| formula | system | functional | remark | Zn 1s binding energy shift without final-state effects, relative to the Zn average in the defect-free film [eV] | initial-state Zn 1s core-level binding energy shift relative to the same atom in the defect-free structure [eV] |
|---|---|---|---|---|---|
| InGaZnO4 (amorphous, quench rate = 270 K/ps) | Zn atom (bonded to 4 O; 3.00 Å from the defect) at an O vacancy holding two H (charge 0; as two H on metals; the missing O was bonded to 2 In and 1 Ga; nearest metals Ga at 1.8 Å, In at 2.3 Å, Zn at 2.8 Å, In at 2.9 Å and Zn at 3.5 Å) | DFT (r2SCAN) | not checked against measurements; a learned potential made the glass; includes a lasting rearrangement of the glass; with the core hole its sign may differ | 0.18 | -0.16 |